## La1 P4 Y3 (R-3m, no. 166), compare: mixture
BEEF-vdW results
formation energy calculated with the BEEF-vdW functional: -1.645 eV atom⁻¹
BEEF-vdW ensemble spread in E_form: 0.170 eV atom⁻¹
uncertainty in the energy above the competing-phase mixture: 4 meV/atom
proportion of ensemble members predicting it to be more stable than the competing-phase mixture: 0.0 %

## Fe1 Na1 O5 P1 (P-1, no. 2)
r²SCAN+U results
density: 3.28 g/cc
E_compound − E_competing phases: 62 meV/atom